Calculated properties

| crystal | symmetry | system | theory | result |
|---|---|---|---|---|
| TaCoTi | P3m1 | on the lattice of TaCoMo | PBE | magnetization M 0.23 μB/atom |
| ordered CdSe0.4Te0.6 | I-4m2 | - | mBJ | mh* (harmonic average over directions) 0.342 m0 |